With r2SCAN+rVV10, we obtain for the etch step (*O)SiF3 + H(g) → *O• + SiHF3(g) (H• breaking the last Si-O back bond, from the Si side; once the site has reacted with 1 HF) on hydroxylated (0001) surface of α-quartz SiO2 with 9.7 geminal Si-OH groups per nm² (computational cell spanning 1.44 nm² in the surface plane) (remark: this method missed its lab check on barriers; a lower path may exist; semilocal DFT tends to lower or remove radicals' barriers) an activation energy from the adsorbed state of 1.76 eV, a relative TS energy (separated reactants = 0) of 1.70 eV, a backward activation energy Ea,b (adsorbed products as reference) of 0.08 eV and an effective barrier (largest energy rise from an earlier to a later state along the pathway, including desorption) of 2.14 eV.
Calculations on the etch step F(g) → F (on its neighbour Ge), with none of the surface's bonds parted (the first reaction of F• near the Ge-Ge back bond of (*Ge)2GeBr2; once the site has reacted with 1 Br2) on Br-terminated Ge(100)-(2×1), one Br per dimer atom (simulation cell with a 1.28 nm² cross-section parallel to the surface) with rev-vdW-DF2//r2SCAN+rVV10 (remark: r2SCAN+rVV10 missed its lab check on barriers; a barrierless path may exist; another bond may react more easily; includes the strain of a crowded layer; one ligand starts as a bridge to another atom; semilocal DFT tends to lower or remove radicals' barriers; the etchant has already bound at the start; the saddle may be that of another motion) yield an activation energy from the initial state of 0.19 eV and a transition-state energy vs. reactants at infinite separation of -3.07 eV.